time-dependent r2SCAN run on Be18Si5C14 (P-4m2) finished: main peak position of the TDDFT energy-loss function = 22.6 eV
time-dependent r2SCAN run on magnesium aluminum sulfide MgAl2S4 (Imma) finished: main peak position of the TDDFT energy-loss function = 19.4 eV
time-dependent r2SCAN run on osmium vanadium silicide Os2VSi (Fm-3m) finished: main peak position of the TDDFT energy-loss function = 27.2 eV
time-dependent r2SCAN run on SiB (P6_3/mmc) finished: main peak position of the TDDFT energy-loss function = 20.8 eV
time-dependent r2SCAN run on actinium aluminum sulfide AcAlS3 (Pnma) finished: main peak position of the TDDFT energy-loss function = 23.1 eV
time-dependent r2SCAN run on LiRu7N (Amm2) finished: main peak position of the TDDFT energy-loss function = 30.4 eV
time-dependent r2SCAN run on molybdenum technetium carbide MoTc2C2 (P6_3/mmc) finished: main peak position of the TDDFT energy-loss function = 28.2 eV
time-dependent r2SCAN run on Li5Si2B12 (C2) finished: main peak position of the TDDFT energy-loss function = 19.2 eV
time-dependent r2SCAN run on Re-Ir compound Re7Ir (Pmma) finished: main peak position of the TDDFT energy-loss function = 29.0 eV
time-dependent r2SCAN run on chalcopyrite BeSiN2 finished: main peak position of the TDDFT energy-loss function = 24.7 eV
time-dependent r2SCAN run on BaMgSiS4 (Ama2) finished: main peak position of the TDDFT energy-loss function = 20.2 eV
time-dependent r2SCAN run on technetium osmium carbide Tc2Os7C (P-6m2) finished: main peak position of the TDDFT energy-loss function = 31.0 eV